Simulation summary

| Formula | Symmetry | System | Functional | Remark | Result |
|---|---|---|---|---|---|
| GaAlSb2 | Cm | -1.6% uniaxial strain along [001] | r2SCAN+rVV10 | - | mean electron mass 0.13 m_e |
| ordered GaP₀.₂₅As₀.₅Sb₀.₂₅ | Pmm2, No. 25 | - | DFT-r2SCAN | doubtful | mean electron mass 0.06 m_e |
| AgIn | P3m1, No. 156 | (0001) biaxial strain, ε = +2.4% | DFT-PBE | doubtful: the k-mesh, or the interpolation on it, may be too coarse | density of states within about 0.2 eV of the Fermi level 0.352 states/eV per atom |
| TaMoCo₄Ni₂ | Amm2, No. 38 | (010) biaxial strain, ε = -0.8% | EAM (force field) | - | volume 12.1 Å³/atom |
| B2 RuSi | - | in the RuAl lattice | MACE-MPA-0 (machine-learned potential) | without LO-TO splitting | top optical phonon 168 cm-1 |
| NbSnS₄ | P2/m, No. 10 | - | PBE+rVV10L | - | density of states within about 0.2 eV of the Fermi level 0.444 states/eV per atom |
| MoCrC₂ | P3̄m1, No. 164 | - | MACE-MPA-0 (machine-learned potential) | - | bulk modulus 401 GPa |
| ordered ZnS₀.₅Se₀.₅ | P3m1, No. 156 | at a pressure of 1 GPa | Stillinger-Weber (force field) | - | volume 21.1 Å³/atom |
| NaYZr₂O₆ | Amm2, No. 38 | - | DFT-PBE | - | computed smallest direct gap 3.872 eV |
| Ba2SrZr3O9 | P4/mmm | - | rigid-ion Morse (force field) | - | volume 14.6 Å³/atom |
| ZrMoRu₂N₂ | P4mm, No. 99 | at a pressure of 8 GPa | DFT-PBEsol | - | computed band gap 0.00 eV |
| calcite-type SrCO3 | R-3c | +3% uniaxial strain along [1-100], other dimensions held | HSE06@PBE | - | computed band gap 6.43 eV |
| Ag₃Sb | P6̄m2, No. 187 | (0001) biaxial strain, ε = -1% | LAK | doubtful | density of states within about 0.2 eV of the Fermi level 0.299 states/eV per atom; mean Fermi velocity 10.85 10⁵ m/s |
| RhPt2Ni | P3m1 | - | DFT-PBEsol | - | computed band gap 0.00 eV |
| MnCrF₄ | Cmmm, No. 65 | - | PET-OMat-S (machine-learned potential) | without LO-TO splitting | top optical phonon 477 cm-1 |
| LiAlS₂ | P3m1, No. 156 | - | DFT-PBEsol | - | energy of formation -1.13 eV/atom |